monoclinic Sc₂GaAlN₄ (Pm) by r2SCAN+rVV10 → calculated largest gap near E_F 3.044 eV, calculated HOMO-LUMO energy gap ΔE_HL 3.044 eV